Computed values

rigid-ion Morse (force field) run on SiGe3O8 (P3m1) (remark: doubtful: the cell and its end members may not have kept one structure) finished: alloy formation enthalpy from the P63/mmc parent compounds SiO2 and GeO2 = 10.47 meV/atom